DFT results

At the r2SCAN shifted to the HSE06 gap level, NbTiInO$_{6}$ [P$\bar{3}$1c, trigonal] shows a direct absorption onset at α = 1 μm⁻¹ of 4.49 eV, a theoretical E$_{onset}$ − E$_{g}$ of 0.43 eV, a direct absorption onset at α = 10 μm⁻¹ of 4.77 eV, an α$_{dir}$(589 nm) of 0.00 per μm and a photovoltaic efficiency limit of a 0.5 μm film from direct optical transitions of 0.0 %. At the r2SCAN+U shifted to the HSE06 gap level, MnZnMgF$_{6}$ [P$\bar{3}$1c, trigonal] shows a direct absorption onset at α = 1 μm⁻¹ of 6.44 eV, a theoretical E$_{onset}$ − E$_{g}$ of 1.16 eV, a direct absorption onset at α = 10 μm⁻¹ of 8.39 eV, an α$_{dir}$(589 nm) of 0.00 per μm and a photovoltaic efficiency limit of a 0.5 μm film from direct optical transitions of 0.0 %.